In experiments on unstrained BN (hexagonal, P63/mmc), the band gap is 6.4 eV (approximate).
Task: estimate the HSE06@PBE result for h-BN (P63/mmc) (-1.2% uniaxial strain along [1-100]).
Answer: computed VBM–CBM gap 4.8 eV

Task: estimate the PBE0 result for monoclinic Bi1 Cu1 O2 (P21/m).
Answer: computed VBM–CBM gap 2.6 eV

Task: estimate the r2SCAN result for CaPt2GaPb (P4/nmm).
Answer: average DOS within approximately ±0.2 eV of the Fermi level 0.479 states/eV per atom

Q: What does TASK give for trigonal O6 S1 Sr1 Zr1 (P312) (remark: doubtful)?
A: The orientationally averaged effective hole mass (harmonic average) is 3.511 m₀.